orthorhombic In4AsPSb2 in No. 16 ((3,3) superlattice) was studied in PBEsol, where its ΔH_f equals -0.1 eV per atom.
Within PBEsol, orthorhombic ZnMgSe2 in No. 26 ((1,1) superlattice) is found to have an electron effective mass m* of 0.14 m₀.